Simulation summary

Compound	Space group	Case	Method	Result
manganese aluminum lead germanide Mn2Al2PbGe	P4mm	molybdenum substituting for manganese, Mo doping level: 25%	DFT-LDA	a-axis lattice constant 4.032 Å; c-axis length 6.057 Å; mean dopant-site bond length (CN = 12) 2.726 Å; relative change in mean atomic volume 4.855 %
Zn2Sn2GeO8	C2/m	-	DFT (PBEsol)	a-axis lattice constant 11.10 Å; unit cell dimension b 3.119 Å; c-axis length 10.41 Å; D_calc 5.584 g/cm³; average nearest-neighbor distance ⟨d_NN⟩ 1.944 Å; lattice angle β of the conventional cell 110.1 °